First-principles data

- orthorhombic Fe1 Ni1 Ru1 V1 [Pmmm]: r²SCAN C_abs/V of a small sphere in water (400–700 nm) 7.7 μm²/μm³, C_abs/V of a small sphere in water (700–1350 nm) 3.0 μm²/μm³
- Ba3Y2WO9 [Immm]: r²SCAN m_e* along a 0.60 m₀, electron effective mass m_e* along the c direction 4.8 m₀, electron effective mass along [010] 38 m₀
- monoclinic H2 I2 Mn1 [C2/m]: r²SCAN+U+rVV10 magnetization M 1.0 Bohr magnetons per atom
- ScZrS [P4/nmm]: r²SCAN size of the Zr NMR quadrupolar coupling C_Q 20.2 MHz, highest-frequency Zr NQR line 6.07 MHz, V_zz(S) -1.46 ×10²¹ V/m², electric field gradient asymmetry η at the sulfur nucleus 0.00, size of the S NMR quadrupolar coupling C_Q 2.45 MHz, highest-frequency S NQR line 1.23 MHz